Calculated properties

compound	space group	system	theory	result
SiC	P6$_3$mc	interstitial boron at the basal 90° Shockley partial with an silicon core, 4H polytype, Burgers vector 1/3⟨1-100⟩, line along ⟨11-20⟩, glide plane (0001), core structure: glide set, with the double-period reconstruction, one defect per 12.3 Å of line	r2SCAN	nearest-neighbor distance of B in bulk, q = +1 1.74 angstrom; Löwdin charge of B in the bulk, charge state +1 -0.25 e
GaSb	F$\bar{4}$3m	boron on the gallium sublattice at the Ga-core 30° Shockley partial dislocation, Burgers vector 1/6⟨112⟩, line along ⟨110⟩, glide plane (111), core structure: glide set, with its core atoms paired along the line, one defect per 17.3 Å of line	r2SCAN	B nearest-neighbour distance at the dislocation core (q = 0) 2.31 angstrom; Loewdin partial charge of the boron atom at the dislocation core, for overall defect charge 0 -0.64 e; lowest-energy site to core center distance (q = 0) 4.2 angstrom; excess Voronoi volume, in the undecorated dislocation core, of the lowest-energy site for defect charge 0 -4.9 %